Computed values

Task: estimate the DD-PBE0 on HSE06 geometries result for a complex of aluminum on the gallium site and calcium on the gallium site in wurtzite GaN (charge 0, spin 1/2, about C1 symmetry, nucleus: N with 4 Ga at 1.92 to 1.96 Å, 2.89 Å from the atom with the most spin).
Answer: isotropic ¹⁴N hyperfine coupling a 3.39 MHz, axial ¹⁴N hyperfine coupling b (A∥ = a + 2b) 3.70 MHz, quadrupole coupling eQVzz/h of ¹⁴N 0.30 MHz and net spin on the atom (in its Voronoi cell) 0.066 electrons

Q: What does BEEF-vdW on rev-vdW-DF2 geometries give for an ordered monolayer of the phosphonic acid C4H11O3P (R-PO(OH)2 → RPO3* + H2, R = butyl) on bare Pt(111) (3.75 molecules per nm², 1 per cell) (remark: not checked against measurements)?
A: The reaction energy per molecule (from the uncoated surface and the gas, negative if favourable) is 0.45 eV and the work function of the uncoated surface is 5.92 eV.

Q: What does r2SCAN + defect scattering theory give for N at a vacancy of Os near Os on Al's site in Al₃Os₂ (I4/mmm) (replacing one 2a Al atom) (remark: not checked against measurements; spin-orbit coupling would change it; it's magnetic in only some functionals)?
A: The residual resistivity in the dilute limit (averaged over directions) is 114 μΩ cm per at.%, the residual resistivity in the dilute limit (along a) is 60.5 μΩ cm per at.% and the residual resistivity in the dilute limit (along c) is 220 μΩ cm per at.%.

Q: What does HSE06 on r2SCAN geometries give for an In atom (bonded to 6 O at 2.09 to 2.52 Å) in amorphous In-Ga oxide (In:Ga = 2:1) (defect-free, quenched sample 3) (remark: such values missed their lab check, which had only other elements; a learned potential made the glass)?
A: The quadrupole coupling C_Q of ¹¹⁵In is 353 MHz.

Q: What does HSE06 give for a complex of sulfur on the oxygen site and tungsten on the hafnium site in monoclinic HfO₂ (P2₁/c) (minimum-energy configuration at every charge state) (remark: the supercell may bias an open shell's anisotropy; not checked against measurements)?
A: The change in formation energy at a hydrostatic volume change of -1.5% (charge 0) is 17 meV, the change in formation energy at a hydrostatic volume change of +1.5% (charge 0) is -42 meV, the change in formation energy at -2% biaxial strain in the (001) plane (charge 0) is 497 meV, the change in formation energy at +2% biaxial strain in the (001) plane (charge 0) is -456 meV, the change in formation energy at -1% strain under uniaxial stress along [100] (charge 0) is 11 meV and the change in formation energy at +1% strain under uniaxial stress along [100] (charge 0) is -19 meV.

Task: estimate the r2SCAN molecular dynamics result for the recoil ejection of In from the surface of pristine InAs(110) (In atom 0.72 Å below the topmost atom, with 3 In-As bonds to the surface, 6.49 eV recoil along the outward surface normal, 1.57 nm² cell, 0 K, single trajectory).
Answer: kinetic energy of the In along the normal (at 139.29 fs) 2.40 eV, kinetic energy of the In along the normal (at 162.51 fs) 2.01 eV, kinetic energy of the In along the normal (at 193.27 fs) 1.60 eV and kinetic energy of the In along the normal (at 227.64 fs) 1.31 eV

Task: estimate the ωB97M-V/SMD//B3LYP-D4 with no outer waters result for the aqueous [Ce(C₅H₇O₂)(OH)(H₂O)₆]²⁺ ion (tricapped trigonal prismatic, singlet, ligand bound by 2 carbonyl O; ligand, in any protonation state: acetylacetonate).
Answer: HOMO energy -9.178 eV, LUMO energy (may be a diffuse state) -1.834 eV, continuum solvation energy -821.3 kJ/mol and dipole moment (about the center of mass) 7.07 D

Q: What does CCSD(T)//ωB97X-D3(BJ) give for the gas-phase dissociative ionization e⁻ + SiCl(NMe2) → SiCl + NMe2⁺ (rearranged) + 2 e⁻ (remark: not checked against measurements)?
A: The thermochemical threshold energy at 0 K is 9.83 eV.

Task: estimate the r2SCAN+rVV10//rev-vdW-DF2 result for the reaction Ni(acac)* → Ni* + acac* on Al-terminated NiAl(100) (acac: acetylacetonate) (remark: this method puts whole depositions too far uphill).
Answer: reaction energy (each species adsorbed separately) -0.22 eV

Q: What does a mean-field microkinetic model on optB88-vdW//rev-vdW-DF2 (worse than guessing on published processes) give for thermal ALD of MoSi2 on Mo/Si-terminated tetragonal MoSi2(110) from Mo((CH3)3CN)2(N(CH3)2)2, then SiCl4, then H2 (doses: 10 Pa for 2 s then 100 Pa for 10 s then 100 Pa for 10 s, with 5 s purges) (remark: this model missed its lab check; growth from the precursor alone may be false; the model has no sink for the precursor's carbon, so any that stays limits growth; some by-products' volatility is assumed; saturation is unsure, as dense layers rebuild the surface; self-limited growth, off the film's composition, with solid Si3N4 favoured)?
A: The net Mo growth per cycle (400 °C) is 0.30 atoms/nm² and the net Si growth per cycle (400 °C) is 0.094 atoms/nm².

Task: estimate the HSE06 result for phosphorus on the gallium site in luzonite AlAs₄Ga₃ (alloy with an ordered atomic arrangement).
Answer: transition level above valence band (+2/+1) 0.75 eV, transition level below conduction band (+2/+1) 0.92 eV, transition level above valence band (+1/0) 1.07 eV and transition level below conduction band (+1/0) 0.60 eV

Task: estimate the PW6B95-D3(BJ)//ωB97X-D3(BJ) result for the reactant-side complex (gas-phase ligand exchange, Ga(C₂H₅)₂(CH₃) + Al(CH₃)₃ → Ga(C₂H₅)(CH₃)₂ + Al(C₂H₅)(CH₃)₂) (calculated as a singlet) (remark: not checked against measurements).
Answer: enthalpy at 298 K relative to the separated reactants -65.8 kJ/mol

Task: estimate the rev-vdW-DF2 result for an ordered monolayer of the thiol C11H22S (R-SH → RS* + H*, R = undec-10-enyl, H* on a surface anion) on clean wurtzite ZnO(10-10) slab (1-molecule cell, 2.98 molecules/nm²) (remark: this kind of calculation missed its lab check; such tilts were far too large).
Answer: tilt of the tails from the surface normal 60 degrees

Q: What does r²SCAN give for the undoped Σ9 (221)[1-10] symmetric-tilt GB of fcc Ir (cutoff 450 eV, 76-site bicrystal, shortest transverse dimension 5.4 Å, GBs spaced 13 Å, strained in tension along the normal at 0 K with transverse lattice vectors frozen) (remark: not checked against measurements; usually a few % past an instability)?
A: The ideal tensile strength (the highest normal stress) is 33.0 GPa.

Task: estimate the HSE06 on r2SCAN geometries result for a Zn atom (bonded to 4 O; 3.71 Å from the defect) at an O vacancy with one H 3.4 Å away (charge -1; as H on metal; the missing O was bonded to 3 In and 1 Zn; the metals nearest to the vacant site are In at 1.7 Å, In at 2.0 Å, In at 2.4 Å, In at 2.5 Å and Zn at 3.7 Å) in amorphous In-Zn mixed oxide with a molar In-to-Zn ratio of 5:1 (remark: such values missed their lab check; a learned potential made the glass; the structure isn't a minimum in HSE06; it may ionize in a larger cell; metals trap two of the electrons, and in HSE06 such forms are almost never as stable as charge +1).
Answer: quadrupole coupling C_Q of ⁶⁷Zn 17.4 MHz

Task: estimate the HSE06 result for a complex of substitutional gold and chromium in an interstitial position in diamond cubic Si (charge 0, spin 3/2, about C3v symmetry, nucleus: Si with 4 Si at 2.32 to 2.35 Å, 4.83 Å from the atom with the most spin, mean of 3 alike) (remark: may be spin-contaminated; sensitive to the k-mesh; the isotropic part lacks core polarization).
Answer: isotropic ²⁹Si hyperfine coupling a -6.51 MHz and axial ²⁹Si hyperfine coupling b (A∥ = a + 2b) 0.15 MHz